DFT results

Within DFT (r2SCAN), the (130) surface of Cr3GeC (space group Cmcm) (ending in Ge over 3 Cr) is found to have an E_surf of 1.51 J/m^2.